At the rev-vdW-DF2 level, an ordered monolayer of the sulfonic acid C4H10O3S (R-SO3H → RSO3* + H*, R = butyl, H* on a surface anion) on bare (111)-oriented Cu2O surface (packing density 4.84 molecules/nm², 3 per supercell) (remark: this kind of calculation missed its lab check; such changes were mostly too negative; a non-stoichiometric surface may be more stable; not every molecule is bonded to the surface; protons moved, so the layer isn't quite the equation's product; includes a rearrangement of the surface) shows a work function change upon coating (vacuum level shift, no band bending) of -1.43 eV.